Simulation summary

[DFT (r2SCAN)] vacancy-ordered double perovskite Br6K2Pt(111) surface, slab thickness = 18.3 Å: ionization potential = 6.52 eV
[DFT (PBEsol)] ScCu2GaO4 (space group P-3m1), (11-20) surface, 4.6 Å film: ionization potential = 4.37 eV
[DFT (PBE)] gallium aluminum phosphide Ga5AlP6 (space group No. 8), (010) facet, slab thickness = 17.3 Å: ionization potential = 5.40 eV
[SCAN] GaIn5Se2Te4, two-dimensional structure: ionization potential = 5.69 eV
[DFT (PBE)] ordered Hg0.5Zn0.5Se(11-20) surface (space group No. 156), slab thickness = 4.1 Å: ionization potential = 5.80 eV
[DFT (PBE)] GaAl3N3P (space group P3m1), (11-20) surface, 4.9 Å film: ionization potential = 5.11 eV
[DFT (LDA)] NaNbO3 (space group R3c), (11-20) surface, 8.1 Å film: ionization potential = 7.50 eV
[DFT (PBE)] copper titanium sulfide Cu4TiS4 (space group No. 121), (001) facet, slab thickness = 10.7 Å: ionization potential = 5.57 eV
[DFT (r2SCAN)] GaBP2 (space group R3m), (11-20) surface, 3.5 Å film: ionization potential = 5.87 eV
[PW91] GaO4P(100) surface (space group No. 82), slab thickness = 4.9 Å: ionization potential = 8.27 eV
[PBE0@PBE] ordered Mg0.5Cd0.5Te(11-20) surface (space group No. 156), slab thickness = 9.2 Å: ionization potential = 6.48 eV
[HSE03] monoclinic HfO2 (space group P21/c), (001) surface, 10.3 Å film: ionization potential = 7.98 eV
[PW91] γ-NOTa(100) surface, slab thickness = 12.4 Å: ionization potential = 6.93 eV
[hybrid DFT (HSE06)] AsGaIn2Sb2(11-20) surface (space group No. 156), slab thickness = 6.6 Å: ionization potential = 5.09 eV
[PBE0@PBE] BaC2MgO6(11-20) surface (space group No. 166), slab thickness = 10.1 Å: ionization potential = 8.33 eV
[DFT (PBE)] α-quartz SiO2 (space group P3221), (0001) surface, 9.1 Å film: ionization potential = 8.37 eV [measured: SiO2 (amorphous): ionisation energy = 9.4 eV]